DFT results

With r2SCAN+rVV10, we obtain for Bi2InAlSe6 (space group R3m) a formation enthalpy of -0.58 eV atom⁻¹. Calculations on LaRu2Ge2 (space group I4/mmm) with r2SCAN yield an average volume per atom of 18.9 A^3/atom.